DFT results

According to r2SCAN, GaAl (space group Cm) (applied [001]–[010] shear of +6.75%) has a density of states within about 0.2 eV of the Fermi level of 0.358 states/eV per atom. At the WC level, HfZrN2 (space group P-6m2) shows a density of states within about 0.2 eV of the Fermi level of 0.254 states/eV per atom.